Computed values

Q: What does r2SCAN+rVV10 give for CaI2 (P-3m1, No. 164)?
A: The electron DOS mass is 2.28 m_e, the electron effective mass in the lightest direction is 0.56 m_e, the effective electron mass m_n* in the direction of largest mass is 2.89 m_e, the interband spacing to the next-higher band at the electron band edge is 1.87 eV, the valence-band DOS effective mass is 1.16 m_e and the lowest hole effective mass in any crystal direction is 0.43 m_e.

Q: What does r2SCAN+rVV10 give for NaMnBi (Cmcm, No. 63)?
A: The electron DOS mass is 1.46 m_e, the electron effective mass in the lightest direction is 0.60 m_e, the effective electron mass m_n* in the direction of largest mass is 1.52 m_e, the interband spacing to the next-higher band at the electron band edge is 0.20 eV, the valence-band DOS effective mass is 1.73 m_e and the lowest hole effective mass in any crystal direction is 0.24 m_e.

Task: estimate the r2SCAN+rVV10 result for Al2S3 (R-3c, No. 167).
Answer: electron DOS mass 0.76 m_e, electron effective mass in the lightest direction 0.38 m_e, effective electron mass m_n* in the direction of largest mass 0.55 m_e, interband spacing to the next-higher band at the electron band edge 1.01 eV, valence-band DOS effective mass 2.87 m_e and lowest hole effective mass in any crystal direction 0.82 m_e

Task: estimate the r2SCAN+rVV10 result for MgMn2Sb2 (P-3m1, No. 164).
Answer: electron DOS mass 1.18 m_e, electron effective mass in the lightest direction 0.58 m_e, effective electron mass m_n* in the direction of largest mass 0.72 m_e, interband spacing to the next-higher band at the electron band edge 0.62 eV, valence-band DOS effective mass 2.73 m_e and lowest hole effective mass in any crystal direction 0.43 m_e

Q: What does r²SCAN give for rock-salt SrO (Fm-3m)?
A: The electron DOS mass is 1.21 m_e, the electron effective mass in the lightest direction is 0.52 m_e, the effective electron mass m_n* in the direction of largest mass is 0.52 m_e, the interband spacing to the next-higher band at the electron band edge is 4.69 eV, the valence-band DOS effective mass is 4.85 m_e and the lowest hole effective mass in any crystal direction is 1.41 m_e.
As measured, it has an electron mass of 0.77 m_e (polaron, Hall mobility).

Task: estimate the r²SCAN result for LiMnSb (R-3m, No. 166).
Answer: electron DOS mass 2.93 m_e, electron effective mass in the lightest direction 1.13 m_e, effective electron mass m_n* in the direction of largest mass 1.28 m_e, interband spacing to the next-higher band at the electron band edge 0.32 eV, valence-band DOS effective mass 1.52 m_e and lowest hole effective mass in any crystal direction 0.35 m_e

Q: What does r²SCAN give for SbPO4 (P2_1/m, No. 11)?
A: The electron DOS mass is 3.48 m_e, the electron effective mass in the lightest direction is 1.28 m_e, the effective electron mass m_n* in the direction of largest mass is 4.91 m_e, the interband spacing to the next-higher band at the electron band edge is 0.42 eV, the valence-band DOS effective mass is 1.79 m_e and the lowest hole effective mass in any crystal direction is 0.67 m_e.

Task: estimate the r2SCAN+rVV10 result for In3P2SCl (Pmn2_1, No. 31).
Answer: electron DOS mass 0.19 m_e, electron effective mass in the lightest direction 0.15 m_e, effective electron mass m_n* in the direction of largest mass 0.28 m_e, interband spacing to the next-higher band at the electron band edge 0.88 eV, valence-band DOS effective mass 0.85 m_e and lowest hole effective mass in any crystal direction 0.15 m_e